With DFT-r2SCAN, we obtain for MnPd7Te2 (I4/mmm) a magnitude of the Mn spin magnetic moment with spin-orbit coupling of 4.29 μB and a net spin magnetisation including spin-orbit coupling of 4.83 μB per formula unit.

With r2SCAN+rVV10, we obtain for GdThAs2 (R-3m) a magnitude of the Gd spin magnetic moment with spin-orbit coupling of 7.02 μB.